a-SiO2 slab with 4.1 surface OH per nm², reaction O-[C3H9Si]* + Ru(EtCp)2 → O-Ru(EtCp)* + [C3H9Si]EtCp (Ru(EtCp)2 = bis(ethylcyclopentadienyl)ruthenium) at a full inhibitor layer of hexamethyldisilazane (bound by SiMe3(NHSiMe3) + H* → SiC3H9* + SiC3H11N; 2.8 per nm²), less one molecule per cell,, slab cell with a surface area of 1.45 nm²
functional: r2SCAN+rVV10
remark: not checked against measurements; a higher saddle may lie on the way; from a constrained structure, not a true saddle; one patch of a glass that a learned potential made; the slab has a lower form
transition-state energy relative to the separated reactants: 2.99 eV
E_a from the adsorbed state: 3.73 eV

amorphous phase of In-Ga-Zn-O with 2:1:1 cation stoichiometry, O atom (bonded to 1 In, 1 Ga and 1 Zn; 2.45 Å from the defect) at interstitial H (charge -1; as H on metal; nearest metals Zn at 1.6 Å, Ga at 1.8 Å, In at 3.0 Å, In at 3.2 Å and Zn at 3.3 Å)
functional: r²SCAN
remark: such values missed their lab check; a learned potential made the glass; usually not the lowest form at this charge
oxygen-17 quadrupolar coupling C_Q: 5.13 MHz
asymmetry parameter of the nuclear quadrupole interaction: 0.26

amorphous phase of In-Ga-Zn-O with 10:1:1 cation stoichiometry, O atom (bonded to 3 In; 3.71 Å from the defect) at an O vacancy (charge 0; the missing O was bonded to 3 In; nearest metals In at 1.8 Å, In at 1.8 Å, In at 3.0 Å, In at 3.2 Å and In at 3.5 Å)
functional: HSE06 on r2SCAN geometries
remark: such values missed their lab check; a learned potential made the glass
oxygen-17 quadrupolar coupling C_Q: 4.50 MHz

an O vacancy holding two H in amorphous In-Ga-Zn oxide (In:Ga:Zn = 5:1:3)
functional: HSE
remark: a learned potential made the glass; not checked against measurements; a larger cell would probably lower r2SCAN's barrier at most sites
RMS deviation from the site average of the lowest one-jump barrier in charge state 0, from two M–H to one M–H and one OH (M = metal): 0.40 eV
between-site standard deviation of the lowest one-step barrier height ΔE‡ for converting a pair of M–H species to H2 (net charge 0): 0.25 eV

TiHCpCl2 adsorbed on Al-terminated Al3Ti(110)
functional: RPBE//rev-vdW-DF2
remark: the same calculation in rev-vdW-DF2 missed its lab check
formation energy relative to Ti(s), CH4(g), HCl(g) and H2(g): 2.62 eV

CHOH* → CH* + OH* on Ru(10-11)
functional: optB88-vdW//rev-vdW-DF2
remark: not checked against measurements
reaction energy at infinite separation of the adsorbed species: -1.69 eV

transition state of the gas-phase oxidative addition RhCp + SiH2Cl2 → Rh(SiH2Cl)CpCl, reaction step 2 of 2 on the singlet potential energy surface
functional: ωB97X-D3(BJ)
imaginary frequency ν‡ (absolute value): 139 1/cm
internuclear distance R(Rh–Cl) of the additional bond between the two reactant fragments: 2.47 angstrom
Mayer bond index of the additional Rh–Cl bond joining the two reactants: 0.42
sum of Hirshfeld atomic charges Σq over the fragment from reactant 1: 0.19 e

bare anatase TiO2(101), reaction Ti(HCOO)2* + HCOOH(g) → Ti(HCOO)3* + H* (on O) at a top Ti atom (originally bonded to 5 O), 1.55 nm² cell
functional: ωB97M-V//r2SCAN+rVV10
remark: not checked against measurements; a state may be metastable
ligand-uptake reaction energy: -0.81 eV

substitutional Ru on W sites at the (112)[1-10] symmetric tilt grain boundary of C11b-WSi2, most compressed W substitutional site, solute coverage 1/0.82 nm⁻²
functional: r²SCAN
remark: not checked against measurements
segregation energy relative to a substitutional site in bulk WSi2 (negative = favorable segregation): -0.47 eV

a-HfO2 slab with 6.7 surface OH per nm², reaction O-H* + HfCp(NMe2)3 → O-Hf(C5H5)(NMe2)2* + HNMe2 (HfCp(NMe2)3 = (cyclopentadienyl)tris(dimethylamido)hafnium) at a full inhibitor layer of 1,3-dimethylimidazol-2-ylidene (bound by IMe + H* → C5H9N2*; 0.8 per nm²), 1.19 nm² periodic slab, gas held at 10 Pa
functional: transition-state theory on rev-vdW-DF2//r2SCAN+rVV10
remark: not checked against measurements; from a constrained structure, not a true saddle; one patch of a glass that a learned potential made; the rate leaves out the wait in a deeper state, so may be far too fast; the top may be a constrained point on the way into the layer; with estimated vibrations
Arrhenius activation energy for reaction from the adsorbed state (250 °C): 0.38 eV
log10 of the first-order rate constant for reaction of the adsorbed species, in s⁻¹, at 250 °C: 9.5
log10 of the reverse rate constant in s⁻¹ at 250 °C: 1.2
log10 of the reactive sticking coefficient at 250 °C: -5.2

P21/c monoclinic phase of HfO2 with In dopants on 12.5% of cation sites and Ta co-dopants on 12.5%, relaxed lattice parameters and positions (zero stress), one Hf24In4Ta4O64 SQS, no configurational averaging
functional: LDA
remark: not checked against measurements
computed band gap (counting any defect levels): 3.36 eV

Ta((CH3)3CN)(N(CH3)2)2 adsorbed on N-terminated ε-TaN(10-11)
functional: rev-vdW-DF2
shortest Ta–N bond length between adsorbate and surface: 2.16 angstrom
d_min(Ta_ads-Ta_surf): 2.78 angstrom
shortest N–Ta bond length between adsorbate and surface: 2.07 angstrom
length of the longest C-C bond within the adsorbed species: 1.54 angstrom
longest Ta-N bond length in the adsorbate: 2.19 angstrom
longest C-N bond length in the adsorbate: 1.50 angstrom

an isolated pair of neutral He and Pd atoms, lowest electronic state found, head-on collision, by centre-of-mass energy
functional: scalar-relativistic Hartree-Fock
remark: not checked against measurements
classical turning point at 1000 eV: 0.2727 angstrom
classical turning point at 3000 eV: 0.1535 angstrom

amorphous InGaZnO4 (cooled at 270 K/ps), In atom (neighbours O at 2.09, 2.10, 2.14, 2.23, 2.26 and 2.51 Å; nearest metal Ga at 2.99 Å; 2.77 Å from the defect) at interstitial H (charge +1; as a hydroxyl; nearest metals Ga at 2.3 Å, Zn at 2.5 Å, Zn at 2.7 Å, In at 2.8 Å and In at 3.5 Å)
functional: r²SCAN
remark: not checked against measurements; a learned potential made the glass; includes a lasting rearrangement of the glass; without the cell's charged background, about 0.2 eV higher per unit of positive charge; with the core hole its sign may differ
ΔE_B(In 1s, initial state) with respect to the pristine-film In average: 0.00 eV
initial-state contribution to the In 1s binding energy shift, referenced to the same atom with no defect present: 0.37 eV

gaseous BMe2(OtBu), name: (tert-butoxy)dimethylborane
functional: ωB97X-D3(BJ)
distance between the central B atom and a coordinating C atom: 1.588 angstrom
B–O interatomic distance: 1.361 angstrom
angle between two B–C bonds: 119 °
minimum C-B-O angle: 115 °
widest C–B–O angle: 126 °

dication [Ni(C3H10N2)(H2O)4]²⁺ in water, octahedral, triplet, ligand bound by 2 amine N; ligand, in any protonation state: 1,3-diaminopropane
functional: B3LYP-D4/C-PCM with no outer waters
largest harmonic vibrational wave number ν̃: 3831 1/cm

nitrided SiO2 on the polar faces of 4H-SiC, Si atom (bonded to 4 O at 1.61 to 1.65 Å; 2.8 Å from the defect's centre; 2.1 Å into the amorphous SiO2 from the interface at the C face (000-1) of 4H-SiC) at interstitial O (charge 0; 0.5 Å into the 4H-SiC from the interface at the C face (000-1) of 4H-SiC) in a stack
functional: PBEsol ΔSCF on HSE06 geometries
remark: atoms' shifts narrowly missed their lab check; one small model of the interface; a lower structure may be missing; the frozen core made Si's shifts 12% too large in test molecules; includes this model's interface dipole
Si 2p XPS chemical shift from the mean binding energy in the defect-free 4H-SiC interior: 2.16 eV
silicon 2p chemical shift excluding final-state screening, referred to the average photoemission line inside the defect-free SiC (4H polytype): 0.85 eV
Si 2p binding energy shift due to final-state effects, relative to the average inside the 4H-SiC with the defect absent: 1.31 eV

monolayer H-MoTe2 on a polar monolayer of α-In2Se3-type Ga2S3, 1×1 on 1×1 cells, the polar layer strained to fit, the polar layer's dipole towards H-MoTe2, which lies on its fourfold side
functional: optB86b-vdW
remark: not checked against measurements
valence band offset (H-MoTe2's edge minus the polar layer's): 0.221 eV
valence band edge of H-MoTe2 relative to the vacuum below the polar layer: -6.519 eV
conduction band offset (H-MoTe2's edge minus the polar layer's): -0.241 eV
conduction band edge of H-MoTe2 relative to the vacuum below the polar layer: -5.353 eV

elementary step Al(C2H5)3* → Al(C2H5)2* + C2H5* on RhAl(110) with mixed Al/Rh termination
functional: optB88-vdW//rev-vdW-DF2
remark: this method puts whole depositions too far uphill
reaction energy at infinite separation of the adsorbed species: -0.06 eV

atomic Cl adsorbed on Si-terminated C54-TiSi2(111) precovered with 10.3 Cl per nm², lateral cell area: 1.36 nm²
functional: optB88-vdW//rev-vdW-DF2
remark: the same calculation in rev-vdW-DF2 missed its lab check on clean surfaces; the surface itself rearranges; the layer rearranges into a lower form than its reference; the layer has a lower arrangement that the search missed; may include a further rebuilding of the surface
adsorption energy, with more negative values meaning stronger binding: -2.87 eV
adsorption energy penalty vs. the clean surface (positive = weaker binding): 0.39 eV

reactant complex of the gas-phase ligand exchange Ir(CH2CHCHCH2)Cp + AlH3 → IrH(CH2CHCHCH2) + AlH2Cp, S = 0
functional: PW6B95-D3(BJ)//ωB97X-D3(BJ)
remark: not checked against measurements
enthalpy minus the summed enthalpies of the isolated reactants, all at 298 K: -89.3 kJ/mol

loss of Cl⁺ from gas-phase NbOCl2⁺ leaving neutral NbOCl
functional: ωB97M-V//ωB97X-D3(BJ)
remark: not checked against measurements
dissociation energy (T = 0 K): 9.07 eV

neutral P atom interacting with a neutral Xe atom in vacuum, zero of energy at infinitely separated atoms, lowest electronic state obtained
functional: scalar-relativistic LDA
remark: not checked against measurements
interaction potential at an internuclear distance of 0.25 Å: 8474.3 eV
interaction potential at an internuclear distance of 0.3 Å: 5652.4 eV
interaction potential at an internuclear distance of 0.35 Å: 3859.8 eV
interaction potential at an internuclear distance of 0.4 Å: 2705.5 eV
interaction potential at an internuclear distance of 0.45 Å: 1963.6 eV
interaction potential at an internuclear distance of 0.5 Å: 1471.6 eV

bare Ru(0001) vs. a-HfO2 (6.7 OH/nm²), initial uptake of (cyclopentadienyl)tris(dimethylamido)hafnium after the inhibitor acetylacetone (enol) (100 Pa; a full layer wherever it stays), partial pressure of the precursor: 10 Pa
functional: transition-state theory on r2SCAN+rVV10 (no better than guessing on published processes)
remark: this method missed its lab check on sticking probabilities; first steps on ideal surfaces, not a film's selectivity; one patch of a glass that a learned potential made; this approach missed its lab check on selectivity; uptake on HfO2 is rough
log10 of the ratio of the uptake rate on Ru(0001) to that on HfO2 at 150 °C: 24.0

gaseous Ni(CO)2(NH3)⁺, doublet, cation of: amminedicarbonylnickel
functional: ωB97X-D3(BJ)
ZPE: 1.479 eV

aqueous oxidation of the Si-Si bond of SiH(OH)-SiH2 in the ring SiH(OH)(SiH2)4 (a cluster model of amorphous silicon) by HO2⁻, extra explicit H2O: 3, etchant: 1 mol/L, reaction type: multistep oxidation
functional: ωB97M-V/SMD//B3LYP-D4
remark: this method missed its lab check
gas-phase electronic component of the free-energy barrier at 25 °C: 3.7 kJ/mol
implicit solvation contribution to the free energy barrier at 25 °C: 13.6 kJ/mol
zero-point energy contribution to the Gibbs free energy of activation at 25 °C: 1.9 kJ/mol
thermal enthalpy contribution to ΔG‡ at 25 °C: -3.9 kJ/mol
-TΔS term in the Gibbs free energy barrier at 25 °C: 10.4 kJ/mol

ZnEt2 adsorbed on β-Si3N4(0001) with 6.0 F and 6.0 NH per nm², associative (non-dissociative) adsorption at 0.67 nm⁻²
functional: r2SCAN+rVV10
remark: not checked against measurements
E_ad (negative values indicate attraction to the surface): -0.58 eV

α-Rh2As, orientation-averaged, single crystal, diffuse surface scattering (p = 0)
functional: RPBE + a Boltzmann size-effect model
remark: not checked against measurements; its bulk resistivity comes from a calculation that missed its lab check
electrical resistivity as a 5 nm thin film at 295 K: 14.1 μΩ-cm
electrical resistivity as a 10 nm thin film at 295 K: 9.88 μΩ-cm
electrical resistivity as a 20 nm thin film at 295 K: 7.48 μΩ-cm
electrical resistivity as a 50 nm thin film at 295 K: 5.95 μΩ-cm

nitrogen substituting for oxygen in amorphous In2O3, mean over 9 sites with 4 In around the replaced O
functional: HSE
remark: a learned potential made the glass; not checked against measurements, and a related check on crystals missed; the RPA puts such levels lower in energy
(1+/1-) transition level below the conduction band: 0.32 eV

polar orthorhombic (Pca21) HfO2 with Mg on 3.12% of the cation sites and compensating vacancies on 1.56% of the O sites, ε = 0% (biaxial), (111) film, Hf31MgO63 SQS supercell, uniform P reversal along the tetragonal-mediated path
functional: r2SCAN+rVV10
remark: the tetragonal structure is distorted
saddle-point volume per cation site: 33.09 Å^3
computed band gap (at the transition state): 4.72 eV

an O vacancy with added 2 F near the interface of amorphous Al2O3 on amorphous InGaZn4O7, 1.9 Å into the amorphous Al2O3 from interface 1
functional: r²SCAN
remark: one site in one model; shallow levels aren't counted
stable charge state across the a-InGaZn4O7 band gap: 0.00 e

neutral Ga–P bond hydrolysis in Ga(OH)2(H2O)–PH2 (GaP cluster model) in water, 3 extra explicit H2O, pure water, hydrolysis reaction
functional: PBE0-D3(BJ)/SMD//B3LYP-D4
remark: this method missed its lab check; includes the metal's uptake of water; the metal may hold too few waters
ΔG(separated reactants → reactant complex) at 25 °C: -13.2 kJ/mol
relative Gibbs free energy of transition state 1 (H transfer, 25 °C, separated reactants = 0): 44.8 kJ/mol
G_INT − ΣG(isolated reactants) at 25 °C for the intact-bond intermediate with nothing new on the metal apart from water: 8.9 kJ/mol
Gibbs free energy of the product complex relative to the separated reactants at 25 °C: -8.4 kJ/mol